PBEsol on HSE06 geometries run on 3C-SiC (space group #216), Si self-interstitial, 3C polytype, charge +2, spin 1, about C3v symmetry, nucleus: Si with 4 C at 1.81 to 2.00 Å and 1 Si at 2.40 Å, 2.4 Å from the atom with the most spin, mean of 3 alike (remark: the ground state is unsure; the cell is far too small for this state; the isotropic part lacks core polarization) finished: ²⁹Si isotropic hyperfine coupling constant = -3.58 MHz, silicon-29 dipolar hyperfine coupling constant (A∥ − A_iso)/2 = -1.55 MHz
DD-PBE0 on HSE06 geometries run on diamond cubic Si (space group #227), defect pair of Ge at a substitutional site and Te at a substitutional site, charge +1, spin 1/2, about C3v symmetry, nucleus: Si with 4 Si at 2.35 to 2.36 Å, 10.06 Å from the atom with the most spin, mean of 3 alike (remark: probably depends on the cell's size; sensitive to the k-mesh; the isotropic part lacks core polarization) finished: ²⁹Si isotropic hyperfine coupling constant = -16.3 MHz, silicon-29 dipolar hyperfine coupling constant (A∥ − A_iso)/2 = -0.27 MHz